Calculated properties

| formula | system | functional | remark | result |
|---|---|---|---|---|
| formation of TiF3 and SiH3F from TiF4 and SiH3 via gas-phase abstraction | - | CCSD(T)//ωB97X-D3(BJ) | the same calculation in ωB97M-V missed its lab check on activation energies; its basis overbinds saddles with such heavy atoms, so the barrier is probably too low | enthalpy of the doublet transition state relative to the separated reactants at 298 K 32.6 kJ/mol |
| epsilon-cobalt monosilicide | Au at the Co position | RPBE | not checked against measurements | lowest principal elastic dipole moment (positive sign: defect expands the lattice) 11.8 eV; median of the three elastic dipole tensor eigenvalues (positive when the crystal tends to expand) 11.8 eV; largest eigenvalue of the defect force-dipole tensor (positive when the defect expands the lattice) 15.1 eV |
| clean Ta(110) | ordered monolayer of the thiol C2H6S (R-SH → RS* + ½ H2, R = ethyl) | r2SCAN+rVV10 on rev-vdW-DF2 geometries | not checked against measurements; a small difference, which magnifies errors | grafting energy per additional molecule between grafting densities of 3.72 and 4.35 nm⁻² (negative = favourable) -2.5 eV; grafting energy per additional molecule between grafting densities of 4.35 and 5.21 nm⁻² (negative = favourable) -2.3 eV |
| gaseous AlH2(NHMe) | name: dihydrido(methylamido)aluminium | ωB97M-V//ωB97X-D3(BJ) | the ion is at best metastable | aluminum 3p content of the orbital containing the added electron in the relaxed negative ion 65 %; aluminum 3s content of the orbital containing the added electron in the relaxed negative ion 12 %; nitrogen 2p content of the orbital containing the added electron in the relaxed negative ion 8 %; hydrogen 1s content of the orbital containing the added electron in the relaxed negative ion 6 %; excess-electron orbital weight outside the occupied free-atom shells (relaxed anion) 10 %; excess-electron orbital RMS radius (optimised anion) 2.5 angstrom |